Calculated properties

We ran transition-state theory on HSE06-D3(BJ)//r²SCAN+rVV10 on 1,2-ethanedithiol adsorbed on methylated amorphous SiO2 (a model of SiOCH), with 2.8 Si-CH3 and 1.4 OH per nm² (1.45 nm² cell, gas at 10 Pa) (remark: not checked against measurements; one patch of a glass that a learned potential made; the slab may have a lower form) and found that its log10(θ) at adsorption-desorption equilibrium for the intact molecule, 250 °C, reactions ignored is -4.0.
We ran transition-state theory on r²SCAN+rVV10 on CF3COOH adsorbed on pristine TiN(100) (1.16 nm² cell, gas at 10 Pa) (remark: not checked against measurements) and found that its log10(θ) at adsorption-desorption equilibrium for the intact molecule, 250 °C, reactions ignored is 0.0.
We ran transition-state theory on ωB97M-V//r²SCAN+rVV10 on H2 adsorbed on a full inhibitor layer of benzenethiol (bound by PhSH + NH2* → C6H5S* + NH3; 3.4 per nm²) on amorphous Si3N4 with surface densities of 4.3 NH2 and 4.3 NH per nm² (1.16 nm² cell, gas at 10 Pa) (remark: r2SCAN+rVV10 missed its lab check on layers' densities and losses; one patch of a glass that a learned potential made; the slab has a lower form) and found that its log10(θ) at adsorption-desorption equilibrium for the intact molecule, 250 °C, reactions ignored is -7.5.
When HfCl4 adsorbed on a full inhibitor layer of butyl(dimethylamino)dimethylsilane (bound by SiMe2(nBu)(NMe2) → SiC8H20N* + ½ H2; 2.0 per nm²) on W (110), bare (1.48 nm² cell, gas at 10 Pa) is calculated with transition-state theory on rev-vdW-DF2//r²SCAN+rVV10 (remark: not checked against measurements; with estimated vibrations), the log10(θ) at adsorption-desorption equilibrium for the intact molecule, 250 °C, reactions ignored is -10.0.
We ran transition-state theory on rev-vdW-DF2//r²SCAN+rVV10 on dichlorobis(cyclopentadienyl)hafnium adsorbed on a full inhibitor layer of (dimethylamino)trimethylsilane (bound by SiMe3(NMe2) + H* → SiC3H9* + C2H7N; 2.5 per nm²), less one molecule per cell, on amorphous HfO2 film surface with an areal OH density of 6.7/nm² (1.19 nm² cell, gas at 10 Pa) (remark: not checked against measurements; one patch of a glass that a learned potential made; with estimated vibrations) and found that its log10(θ) at adsorption-desorption equilibrium for the intact molecule, 250 °C, reactions ignored is -5.6.
We ran transition-state theory on r²SCAN+rVV10 on tricarbonyl(trimethylenemethane)ruthenium adsorbed on a full inhibitor layer of 1-octanethiol (bound by OctSH → C8H17S* + ½ H2; 6.1 per nm²), less one molecule per cell, on Cu (111), bare (1.48 nm² cell, gas at 10 Pa) (remark: not checked against measurements; with estimated vibrations) and found that its log10(θ) at adsorption-desorption equilibrium for the intact molecule, 250 °C, reactions ignored is -8.8.
When tetrakis(dimethylamido)hafnium adsorbed on a full inhibitor layer of pivalic acid (bound by tBuCOOH → C5H9O2* + ½ H2; 3.8 per nm²), less one molecule per cell, on Ru (0001), bare (1.57 nm² cell, gas at 10 Pa) is calculated with transition-state theory on optB88-vdW//r²SCAN+rVV10 (remark: not checked against measurements; with estimated vibrations), the log10(θ) at adsorption-desorption equilibrium for the intact molecule, 250 °C, reactions ignored is -3.9.
When HCOOH adsorbed on amorphous Al2O3 film surface with an areal OH density of 7.2/nm² (1.11 nm² cell, gas at 10 Pa) is calculated with transition-state theory on HSE06-D3(BJ)//r²SCAN+rVV10 (remark: not checked against measurements; includes a surface proton's move; one patch of a glass that a learned potential made; the slab has a lower form), the log10(θ) at adsorption-desorption equilibrium for the intact molecule, 250 °C, reactions ignored is -1.5.
We ran transition-state theory on optB88-vdW//r²SCAN+rVV10 on tetrakis(dimethylamido)hafnium adsorbed on a full inhibitor layer of butanethiol (bound by BuSH → C4H9S* + ½ H2; 5.9 per nm²), less one molecule per cell, on Mo (110), bare (1.54 nm² cell, gas at 10 Pa) (remark: not checked against measurements; with estimated vibrations) and found that its log10(θ) at adsorption-desorption equilibrium for the intact molecule, 250 °C, reactions ignored is -8.4.